According to r2SCAN, monoclinic CuSbCl4 (#10) has an orientationally averaged effective hole mass (harmonic average) of 1.017 m0. According to PW91, SiO2 (C2/c) (+0.8% uniaxial strain along [001]) has an electron effective mass of 0.55 m0. Experiment gives SiO2 (amorphous) an electron mass of 0.5 m_e (film, tunnelling effective mass, thermally grown thin oxide, Fowler-Nordheim tunnelling). According to PBEsol, WMoO6 (P4mm) (-2% biaxial strain in the (001) plane) has a strain energy of 14.91 meV/atom and a mean in-plane stress σ∥ (positive = tensile) of -8.168 GPa. According to RPBE, Sr3MgNb2O9 (P-3m1) (+1% uniaxial strain along [11-20]) (remark: doubtful: it includes the strain energy of another functional's geometry) has a strain energy of -1.731 meV/atom. According to r2SCAN, SiGe (P63/mmc) (remark: doubtful: it includes the strain energy of another functional's geometry) has an E_f of 0.47 eV/atom. At the PET-OMAD-S (machine-learned potential) level, rhombohedral HgRb4P2 (#166) (remark: without LO-TO splitting) shows a highest Γ-point phonon frequency of 326 cm⁻¹. According to r2SCAN+rVV10, hexagonal AlB5P6 (#187) (remark: doubtful: it includes the strain energy of another functional's geometry) has an E_f of 0.26 eV/atom. According to LDA, hexagonal VGaTe4 (#187) (remark: doubtful: it includes the strain energy of another functional's geometry) has an E_f of -0.07 eV/atom. According to PBE, tetragonal InSc2YN4 (#119) ((001) biaxial strain, ε = +2%) (remark: doubtful) has an orientationally averaged effective hole mass (harmonic average) of 0.292 m0. At the PBEsol level, Fe5Pt2Ni3 (P4/mmm) (+1% biaxial strain in the (001) plane) shows a lattice parameter a of 2.618 angstrom, a lattice parameter c of 17.54 angstrom, a calculated density of 11.68 g/cm^3, a mean distance to the closest neighbouring atom of 2.522 angstrom, a shortest bond length from Pt to its first coordination sphere of 2.618 angstrom and a distance from platinum to the furthest atom in its first coordination sphere of 2.654 angstrom. At the rev-vdW-DF2 level, Si8C7Ge (P3m1) (at 1 GPa) shows a N(E) within ~0.4 eV of EF of 0.108 states/eV per atom. At the r2SCAN level, hexagonal TaRuCN (#186) shows a N(E) within ~0.2 eV of EF of 0.180 states/eV per atom. At the PBE level, Rb3CoSi4 (Pmmn) shows a lattice parameter a of 6.956 angstrom, a b lattice parameter of 12.81 angstrom and a lattice parameter c of 5.621 angstrom. According to PBE, hexagonal MoZrN2 (#187) has a N(E) within ~0.2 eV of EF of 0.251 states/eV per atom and an avg. Fermi velocity vF of 2.391 10⁵ m/s. According to r2SCAN, monoclinic Ga4P2AsSb (#6) has an orientationally averaged effective hole mass (harmonic average) of 0.138 m0, a G_VRH of 47.01 GPa, a Hill-averaged Young's modulus of 115.9 GPa, an isotropic Poisson ratio (VRH) of 0.233 and a HV (empirical estimate) of 7.099 GPa. At the MACE-MPA-0 (machine-learned potential) level, tetragonal CuRuCo (#107) shows a B0 of 184 GPa.